Simulation summary

anatase TiO2 (space group I41/amd), interstitial Ar by DD-RSH-CAM => shortest Ar–O separation, defect charge 0 2.35 Å